According to HSE06 ΔSCF on r²SCAN geometries, a Zn atom (with a share of the trapped electrons; neighbours O at 2.03, 2.03 and 2.30 Å; nearest metal Ga at 2.55 Å; 5.51 Å from the defect) at interstitial H (charge -1; as a hydroxyl; nearest metals Zn at 2.5 Å, Zn at 2.5 Å, Ga at 2.7 Å, In at 2.9 Å and Ga at 3.0 Å) in amorphous InGaZnO4 (remark: not checked against measurements; a learned potential made the glass; it may ionize in a larger cell; metals trap two of the electrons, and in HSE06 such forms are almost never as stable as charge +1; without the cell's charged background, about 0.2 eV higher per unit of positive charge) has an EB(Zn 2p) − ⟨EB(Zn 2p, defect-free film)⟩ of -0.35 eV.